{"compound": "niobium vanadium tin oxide NbV₂SnO₈", "space_group": "Immm", "method": "DFT-PBEsol", "volume [Å³/atom]": 11}
{"compound": "HfZr₂CN₂", "space_group": "I4mm", "system": "(110) face, thickness t = 4.6 Å", "method": "DFT (LDA)", "remark": "doubtful: it includes the strain energy of another functional's geometry", "surface energy [J/m2]": 2.1}
{"compound": "PbSiGe2", "space_group": "P3m1", "system": "(11-20) surface, 8.3 Å film", "method": "optB88-vdW", "surface energy [J/m2]": 0.6}
{"compound": "molybdenum tin sulfide Mo₃SnS₈", "space_group": "P6̄m2", "method": "GFN1-xTB (tight binding)", "remark": "doubtful: it relaxed to a cell whose proportions differ from the given one's by over 8%", "density of states within about 0.4 eV of the Fermi level [states/eV per atom]": 0.043}
{"compound": "scandium zinc aluminum oxide ScZnAlO₄", "space_group": "R3m", "system": "Ag_Zn, site fraction 1/4", "method": "DFT-PBEsol", "lattice constant a [Å]": 3.256, "lattice constant c [Å]": 25.17, "mean distance from the doped site to its 4 nearest neighbours [Å]": 2.172, "change in volume per atom [%]": 1.971}
{"compound": "titanium niobium boride Ti₃NbB₄", "space_group": "Pm", "system": "at a (010) biaxial strain of -2.4%, indices referred to the ordered structure's axes", "method": "DFT-PBEsol", "density of states within about 0.4 eV of the Fermi level [states/eV per atom]": 0.477}
{"compound": "molybdenum niobium telluride MoNbTe₄", "space_group": "P6̄m2", "system": "Te_Mo⁰, supercell size: 24 atoms", "method": "rev-vdW-DF2", "mean outward shift of the defect site's first shell of neighbours [Å]": 0.214, "largest shift of a host atom [Å]": 0.214}
{"compound": "K-Mg-Bi compound KMgBi", "system": "(100) surface slab, ~7 Å thick, indexed on the ordered crystal's axes, outermost K replaced by Tl", "method": "DFT (r2SCAN)", "electron affinity [eV]": 4.1}
{"compound": "AlB2N3", "space_group": "I-4m2", "system": "Cd substituting for Al, 1 in 5", "method": "DFT-PBEsol", "lattice constant a [Å]": 2.707, "lattice constant c [Å]": 12.26, "mean distance from the doped site to its 4 nearest neighbours [Å]": 2.044, "change in volume per atom [%]": 2.852}
{"compound": "WMoSe2Te2", "space_group": "P3m1", "system": "neutral Mo vacancy, 24-atom cell", "method": "rev-vdW-DF2", "mean outward shift of the defect site's first shell of neighbours [Å]": -0.070, "largest shift of a host atom [Å]": 0.133}
{"compound": "wolframite-type ScTaO₄", "system": "(001) face, thickness t = 5.2 Å", "method": "DFT-PBE", "surface energy [J/m2]": 1.1}
{"compound": "Si₂CGe", "space_group": "I4̄2d", "system": "(110) face, thickness t = 3.5 Å", "method": "DFT (r2SCAN)", "ionization potential [eV]": 5.1}
{"compound": "SrAg2Ge2", "space_group": "I4/mmm", "system": "Ba substituting for Sr, 1 in 5", "method": "MACE-MPA-0 (machine-learned potential)", "substitution energy [eV]": 0.0}
{"compound": "ordered Ga₀.₅Al₀.₅P₀.₂₅As₀.₇₅", "space_group": "R3m", "system": "(112̄0) face, thickness t = 7.9 Å", "method": "r²SCAN+rVV10", "remark": "doubtful: it includes the strain energy of another functional's geometry", "surface energy [J/m2]": 0.9}
{"compound": "1T-HfSe₂", "system": "atomically thin sheet, 4-layer", "method": "MACE-MPA-0+D3(BJ) (machine-learned potential)", "cleavage energy [J/m2]": 0.5}
{"compound": "PdSbTe", "space_group": "P2₁3", "method": "PET-MAD-S 1.6 (machine-learned potential)", "formation energy [eV/atom]": -0.4}